DFT results

Crystal	Space group	Case	Functional	Remark	Ballistic-limit G/W (chemical potential shift Δμ = -0.2 eV) [G₀/nm]	Ballistic-limit G/W (chemical potential shift Δμ = -0.1 eV) [G₀/nm]	Ballistic-limit G/W (chemical potential shift Δμ = +0.1 eV) [G₀/nm]	Ballistic-limit G/W (chemical potential shift Δμ = +0.2 eV) [G₀/nm]
HfAl3	I4/mmm, No. 139	free-standing 1.99 nm thick (001) film, D022 structure, 9 atomic layers, both faces Al-terminated, 300 K, current along [110]	r²SCAN	not checked against measurements	9.36	9.39	9.64	9.83